Simulation summary

formula & symmetry & case & theory & remark & result \\
\hline
MgZrIrAl & #216 & - & PBEsol & - & volume 16.3 A^3/atom \\
Hf2NbCN2 & #107 & (110) face, 6.7 Å film & r²SCAN+D3(BJ)-ATM+SOC & - & DOS within ~0.2 eV of EF 0.276 states/eV per atom \\
Ba4Sn3SiGe4 & #1 & - & PET-OMat-S (machine-learned potential) & - & transverse sound velocity vt of the polycrystalline aggregate 1.925 km s⁻¹; elastic Debye temperature θD 202.2 K \\
CsVSe3 & C2221 & neutral V interstitial, 40-atom cell, from the pure elements & r²SCAN & - & defect formation enthalpy ΔHf -1.46 eV \\
IrCo5Al6 & #12 & - & PBEsol & - & unit-cell parameter a 4.040 Å; unit-cell parameter b 12.12 Å; unit-cell parameter c 5.714 Å \\
Ta3NbS8 & #160 & - & rev-vdW-DF2 & doubtful: the cells may differ in a second way, such as a distortion that only some of them made, so their differences needn't come from the stated change & DOS within ~0.4 eV of EF 0.653 states/eV per atom; E_mix (ref. TaS2 and NbS2, both R3m) -2.004 meV/atom \\
TaNb5Co7 & #160 & - & r²SCAN & doubtful: the cells may be in different spin or electronic states, so their differences needn't come from the stated change & unit-cell parameter a 4.833 Å; unit-cell parameter c 25.95 Å \\
Sc5Ru4Rh & P4/mmm & (101) surface, 9.3 Å film & PET-OMat-S (machine-learned potential) & - & surface formation energy 2.04 J m⁻² \\